Simulation summary

HSE run on Hg5ZnTe6 (P3m1), silver substitutional on mercury (Ag_Hg) (site 3 of 5), 1 in 15 finished: computed energy of the lowest unoccupied state relative to the highest occupied state = 0.000 eV